{"formula": "IGZO (InGaZnO4)", "sg": "P2/m, monoclinic", "case": "(Al_Ga + V_Ga) complex, Ga and Zn ordered in rows, charge -2, spin 1/2, about Cs symmetry, nucleus: Ga with 4 O at 1.80 to 1.94 Å, 4.09 Å from the atom with the most spin, mean of 2 alike", "xc": "hybrid DFT (HSE06)", "remark": "the isotropic part lacks core polarization", "smallest-magnitude principal value of the ⁶⁹Ga hyperfine tensor [MHz]": -2.20, "⁶⁹Ga principal hyperfine coupling constant (second largest in magnitude) [MHz]": -2.63, "gallium-69 hyperfine parameter along the principal axis of strongest coupling [MHz]": -2.96}